formula, symmetry, theory, result
SrMnN2, Cmce, r²SCAN, effective mass of holes in the a direction 0.60 m_0; hole mass along the b-axis 2.8 m_0; hole effective mass along c 6.6 m_0
monoclinic Ag₂CeCs₂Te₄, C2/m, r2SCAN+rVV10, hole mass along the b-axis 0.40 m_0; effective mass of holes in the a direction 3.8 m_0
monoclinic O₈Tc₂V, C2/m, r2SCAN+rVV10, hole mass along the b-axis 0.39 m_0; hole eff. mass (14° from a) 6.8 m_0; valence-band hole effective mass at an angle of 14° to the reciprocal axis c* 37 m_0
tetragonal Cs₃F₁₀OTe₂, I4/mmm, r²SCAN, hole effective mass mh* in the (001) plane 24 m_0; hole effective mass along c 3.2 m_0
Ba2MnSi2O7, C2/c, r2SCAN+U, hole eff. mass (16° from a) 35 m_0
monoclinic Cd(H₂PO₂)₂ (cadmium hypophosphite), C2/c, r2SCAN+rVV10, hole effective mass along c 3.1 m_0; hole mass along the b-axis 5.8 m_0; mh* normal to the bc plane 6.0 m_0
CaLa2SnO6, R-3, r²SCAN, hole effective mass mh* in the (001) plane 1.3 m_0; hole effective mass along c 2.1 m_0
monoclinic Cu₂F₆Sr, C2/m, r²SCAN, hole eff. mass (12° from a) 17 m_0
monoclinic BiCs₃Pm₂Se₆, C2/m, r2SCAN+rVV10, hole mass along the b-axis 1.1 m_0; hole eff. mass (5° from a) 1.1 m_0; valence-band hole effective mass at an angle of 5° to the reciprocal axis c* 7.3 m_0
γ-ammonium bromide, -, r2SCAN+rVV10, hole effective mass mh* in the (001) plane 3.6 m_0; hole effective mass along c 0.99 m_0
Rb2Ge3Br8, C2/m, r2SCAN+rVV10, hole mass along the b-axis 2.3 m_0; valence-band hole effective mass at an angle of 9° to the reciprocal axis c* 8.7 m_0; hole eff. mass (9° from a) 15 m_0
triclinic C₈H₉BO₅, P1̄, r2SCAN+rVV10, effective mass of holes in the a direction 1.2 m_0; valence-band hole effective mass at an angle of 9° to the reciprocal axis c* 16 m_0
rhombohedral AuRhSe₂, R3̄m, r²SCAN, hole effective mass mh* in the (001) plane 1.5 m_0; hole effective mass along c 0.57 m_0
triclinic C₆H₅O₇PSSn₂, P1̄, r2SCAN+rVV10, hole eff. mass (10° from [11̄1̄]) 2.7 m_0; hole eff. mass (22° from [111̄]) 3.9 m_0; hole eff. mass (17° from [101]) 8.0 m_0
monoclinic C₁₁H₁₅NO₂, P2₁, r2SCAN+rVV10, hole eff. mass (3° from a) 6.7 m_0; hole mass along the b-axis 23 m_0
Fr2HgPo2, C2/m, r2SCAN+rVV10, hole eff. mass (25° from [101]) 0.50 m_0; hole mass along the b-axis 0.54 m_0; effective mass of holes at 26° to the c-axis 1.6 m_0
triclinic FrO₁₈P₆VZn, P1, r2SCAN+U, hole eff. mass (5° from a) 9.1 m_0
Ag2OsCl4F2, C2/m, r2SCAN+rVV10, hole mass along the b-axis 0.89 m_0; hole eff. mass (21° from [101]) 40 m_0
C8H14N4O4, P-1, r2SCAN+rVV10, effective mass of holes at 2° to the c-axis 13 m_0; hole eff. mass (3° from [11̄0]) 41 m_0
monoclinic SrFe₂(PO₄)₂·2H₂O, C2/m, r2SCAN+U, hole mass along the b-axis 22 m_0; hole eff. mass (4° from a) 42 m_0
orthorhombic IIrS, Pmmn, r2SCAN+rVV10, hole mass along the b-axis 0.088 m_0; hole effective mass along c 0.92 m_0; effective mass of holes in the a direction 1.5 m_0
triclinic Li₈NbO₆, P1̄, r²SCAN, effective hole mass mh parallel to [110] 3.2 m_0; hole eff. mass (2° from [101]) 7.5 m_0
Ba3Bi2O6, I4/mmm, r²SCAN, hole effective mass mh* in the (001) plane 0.16 m_0
RbEr(SeO3)Cl2, P21/c, r²SCAN, hole eff. mass (4° from a) 11 m_0; hole mass along the b-axis 13 m_0; valence-band hole effective mass at an angle of 4° to the reciprocal axis c* 21 m_0
rhombohedral Na₃S₈Sc₃Ti, R3̄m, r²SCAN, hole effective mass mh* in the (001) plane 0.45 m_0; hole effective mass along c 13 m_0
monoclinic SnTe₃Th, P2₁/m, r2SCAN+rVV10, hole mass along the b-axis 0.47 m_0; hole eff. mass (5° from bc-plane normal) 0.63 m_0; effective mass of holes at 5° to the c-axis 0.92 m_0
triclinic C₁₄H₁₅Br₂NO, P1̄, r2SCAN+rVV10, hole eff. mass (4° from a) 1.6 m_0; hole effective mass mh* at 17° from the b* axis 3.9 m_0; valence-band hole effective mass at an angle of 17° to the reciprocal axis c* 5.6 m_0
orthorhombic CsGdS₄Si, P2₁2₁2₁, r2SCAN+rVV10, hole mass along the b-axis 0.91 m_0; effective mass of holes in the a direction 3.9 m_0
tetragonal Sr₂GeO₄ (strontium orthogermanate), I4/mmm, r²SCAN, hole effective mass mh* in the (001) plane 2.8 m_0; hole effective mass along c 1.0 m_0
tetragonal CaIn₂Te₄, I422, r2SCAN+rVV10, hole effective mass mh* in the (001) plane 0.59 m_0; hole effective mass along c 0.72 m_0
orthorhombic HgC₁₀N₂H₈Br₂, Cmmm, r2SCAN+rVV10, hole effective mass along c 0.45 m_0; hole mass along the b-axis 18 m_0; effective mass of holes in the a direction 29 m_0
triclinic C₁₆H₁₅N₃O₅, P1̄, r2SCAN+rVV10, hole eff. mass (6° from [11̄0]) 4.5 m_0; hole eff. mass (6° from [110]) 17 m_0